Simulation summary

Within DFT (PBEsol), AlBa₂O₃Br (space group P4/nmm, no. 129) is found to have a Debye temperature ΘD from the average sound velocity of 281.1 K.
PtHfO₄ (space group Cmmm, no. 65) (initial space group Cmmm) was studied in SevenNet-0+D3(BJ) (machine-learned potential), where its Debye temperature ΘD from the average sound velocity equals 377.4 K.
Within HSE06 hybrid DFT, TaNi₂LaO₆ (space group R3, no. 146) is found to have a Debye temperature ΘD from the average sound velocity of 420.9 K.
Within DFT (PBEsol), AlCuS₂ (space group Pmn2₁, no. 31) is found to have a Debye temperature ΘD from the average sound velocity of 378.8 K.
VFeCoNi (space group Pmmm) was studied in DFT (PBEsol) (remark: doubtful), where its Debye temperature ΘD from the average sound velocity equals 589.7 K.
Al₃Ir₂Fe (space group P4/mmm, no. 123) was studied in DFT (PBEsol), where its Debye temperature ΘD from the average sound velocity equals 492.5 K.
Within r2SCAN meta-GGA, NiCu₃Ti₂ (space group Cmmm, no. 65) is found to have a Debye temperature ΘD from the average sound velocity of 324.3 K.
Ba2ZnWO6 (space group Fm-3m) was studied in DFT (PBEsol), where its Debye temperature ΘD from the average sound velocity equals 399.2 K.